DFT results

tetragonal (P42/nmc) HfO2 with Al on 6.25% of the cation sites and Nb on 6.25% of the cation sites, clamped to the polar phase's (001) plane at -2% biaxial strain, in its own lowest orientation, one quasi-random Hf28Al2Nb2O64 cell
functional: r2SCAN+rVV10
remark: the tetragonal cell is distorted, and is tetragonal only on average
effective coordination number of O: 3.0
mean bond length of O: 2.078 Å

O-deficient, Ga-doped monoclinic Hf0.5Zr0.5O2 (P21/c), 6.25% of cation sites holding Ga and 1.56% of O sites empty for charge neutrality, εxx = εyy = 0% referred to the polar phase's (001) plane, this phase's own lowest-energy orientation, one SQS realization, Hf15Zr15Ga2O63
functional: r2SCAN+rVV10
effective coordination number of O: 3.4
mean bond length of O: 2.120 Å